LDA gives BaSbAsO$_6$ in P$\bar{3}$1m, no. 162 a calculated minimum direct band gap of 2.835 eV. DD-r²SCANH predicts that CsLiTeBr$_4$Cl$_2$ in C2, no. 5 has a calculated minimum direct band gap of 4.476 eV. LDA predicts that C$_{16}$H$_{28}$N$_2$O$_2$Zn in C2, no. 5 (remark: doubtful: the cell isn't fully relaxed) has a calculated minimum direct band gap of 2.692 eV. evGW0@r²SCAN gives MgCdHg$_4$Se$_2$Te$_4$ in C2, no. 5 a calculated minimum direct band gap of 2.471 eV. HSE06 predicts that RbAuS$_2$O$_8$ in P$\bar{1}$, no. 2 has a calculated minimum direct band gap of 3.709 eV. DSH gives PbZn$_2$O$_3$ in Immm, no. 71 a calculated minimum direct band gap of 3.306 eV. LDA gives In$_2$SbAsS$_6$Se$_2$ in P1, no. 1 a calculated minimum direct band gap of 1.676 eV. r²SCANh predicts that C14H8Hg2I4S6 in P-1 (+2.25% biaxial strain in the (001) plane, other dimensions held) has a calculated minimum direct band gap of 2.774 eV. HSE06 predicts that TiSnPtS$_6$ in P3m1, no. 156 has a calculated minimum direct band gap of 1.249 eV. HSE06 predicts that Ca2LaInS4 in P2/m (+1.2% biaxial strain in the (001) plane) has a calculated minimum direct band gap of 1.199 eV. HSE06 predicts that Be$_2$SbN$_3$ in Cmc2$_1$, no. 36 has a calculated minimum direct band gap of 3.234 eV. HSE06@PBE predicts that β-Ga$_2$O$_3$ has a calculated minimum direct band gap of 4.023 eV. Experiment gives it a smallest direct gap of 4.9 eV (β, ARPES).